First-principles data

## Ti5V7 (P-3m1), Ta replacing Ti (next to 6 V), 1 of 15 replaced
r²SCAN results
density of states within about 0.4 eV of the Fermi level: 1.843 states/eV per atom